{"formula": "Ac2Pd6Si", "sg": "R-3m", "case": "(11-23) surface", "xc": "DFT-r2SCAN", "work function [eV]": 3.5}
{"formula": "PaNi (010) surface", "sg": "Cmcm", "case": "NSP calculation", "xc": "DFT-r2SCAN", "work function [eV]": 2.4}
{"formula": "V2WAu2C2 (0001) surface", "sg": "P6_3/mmc", "xc": "DFT-r2SCAN", "work function [eV]": 4.3}
{"formula": "Tl3Nb2Se4", "sg": "R-3m", "case": "(0001) surface", "xc": "r2SCAN+rVV10", "work function [eV]": 3.5}
{"formula": "BaSrPd4Si4 (112) surface", "sg": "P4/mmm", "xc": "DFT-r2SCAN", "work function [eV]": 3.5}
{"formula": "PtBi2", "sg": "I4/mmm", "case": "(107) surface", "xc": "r2SCAN+rVV10", "work function [eV]": 4.0}
{"formula": "Cs2Co3Ga13", "sg": "Pmma", "case": "(001) surface, no spin", "xc": "r2SCAN+rVV10", "work function [eV]": 1.4}
{"formula": "Au2Hf2Ti2N3 (0001) surface", "sg": "P-3m1", "xc": "DFT-r2SCAN", "work function [eV]": 4.0}
{"formula": "La4IrO7 (20-1) surface", "sg": "C2/m", "xc": "DFT-r2SCAN", "work function [eV]": 3.5}
{"formula": "Hf10Ga7 (10-10) surface", "sg": "P-31m", "xc": "DFT-r2SCAN", "work function [eV]": 4.6}
{"formula": "HfRe (110) surface", "sg": "Pm-3m", "xc": "DFT-PBEsol", "work function [eV]": 4.6}
{"formula": "Nb5Sb4 (120) surface", "sg": "I4/m", "xc": "DFT-r2SCAN", "work function [eV]": 4.6}
{"formula": "MgTaAs2", "sg": "P63/mmc", "case": "(11-28) surface", "xc": "DFT-r2SCAN", "work function [eV]": 4.4}
{"formula": "RbW2O6", "sg": "Pmma", "case": "(100) surface", "xc": "DFT-r2SCAN", "work function [eV]": 3.0}
{"formula": "Li3Ru2IrAl6 (10-11) surface", "sg": "P-3m1", "xc": "DFT-r2SCAN", "work function [eV]": 3.4}
{"formula": "RaNi2P4", "sg": "Immm", "case": "(112) surface, no spin", "xc": "DFT-r2SCAN", "work function [eV]": 3.6}
{"formula": "WCrSi (001) surface", "sg": "I4/mmm", "case": "NSP calculation", "xc": "DFT-PBEsol", "work function [eV]": 4.4}
{"formula": "Sr3Pt2Cu", "sg": "Pnma", "case": "(001) surface", "xc": "DFT-r2SCAN", "work function [eV]": 2.9}
{"formula": "CsHf2Zr2N5 (0001) surface", "sg": "R-3m", "xc": "r2SCAN+rVV10", "work function [eV]": 2.3}
{"formula": "Cs2AuH2", "sg": "I4/mmm", "case": "(116) surface", "xc": "r2SCAN+rVV10", "work function [eV]": 1.5}
{"formula": "AcIr2Si2 (110) surface", "sg": "P2_1/c", "xc": "DFT-r2SCAN", "work function [eV]": 3.0}
{"formula": "HfTiMo (11-20) surface", "sg": "P3m1", "xc": "DFT-r2SCAN", "work function [eV]": 4.3}
{"formula": "half-Heusler LiInSn", "sg": "F-43m", "case": "(210) surface", "xc": "DFT-r2SCAN", "work function [eV]": 3.9}
{"formula": "Co5Ge", "sg": "Cmme", "case": "(001) surface", "xc": "DFT-r2SCAN", "work function [eV]": 4.5}
{"formula": "Zr7C6O2 (0001) surface", "sg": "P-3m1", "xc": "DFT-r2SCAN", "work function [eV]": 5.2}
{"formula": "Ni2Ga2Ge (10-12) surface", "sg": "P6_3/mmc", "case": "NSP calculation", "xc": "DFT-r2SCAN", "work function [eV]": 4.4}
{"formula": "Ba2NiGe2", "sg": "Cmmm", "case": "(110) surface, no spin", "xc": "DFT-r2SCAN", "work function [eV]": 1.9}
{"formula": "ReSi2", "sg": "I4/mmm", "case": "(110) surface", "xc": "DFT-r2SCAN", "work function [eV]": 4.7, "experiment": "ReSi2 (phase not stated): work function 4.02 eV"}
{"formula": "MoRe2Al (110) surface", "sg": "Fm-3m", "xc": "DFT-r2SCAN", "work function [eV]": 4.9}
{"formula": "Co3Si (0001) surface", "sg": "P6_3/mmc", "xc": "DFT-r2SCAN", "work function [eV]": 5.0}
{"formula": "Sc2WAl3 (112) surface", "sg": "Cmcm", "xc": "DFT-r2SCAN", "work function [eV]": 3.6}
{"formula": "Zr2Co5AlB2 (110) surface", "sg": "P4/mbm", "xc": "DFT-r2SCAN", "work function [eV]": 4.0}